DFT results

r2SCAN on HSE06 geometries run on AlN, interstitial C atom, charge +1, spin 1/2, about Cs symmetry finished: sum of Al atomic spin populations = 0.16 electrons, sum of C atomic spin populations = 0.27 electrons, sum of N atomic spin populations = 0.57 electrons
HSE06 run on α-Al2O3 [R-3c], C on Al's site, charge +3, spin 1, about C1 symmetry finished: sum of Al atomic spin populations = -0.04 electrons, sum of C atomic spin populations = 0.00 electrons, sum of O atomic spin populations = 2.04 electrons